Simulation summary

[PBEsol] Li2RhGa (space group F-43m), neutral Ga vacancy, 32-atom cell: average DOS within approximately ±0.4 eV of the Fermi level = 0.316 states/eV per atom
[r²SCAN] Ti2HfSrBa2O9 (space group Cmmm) (remark: doubtful): hole conductivity effective mass (directional harmonic mean) = 1.246 m_e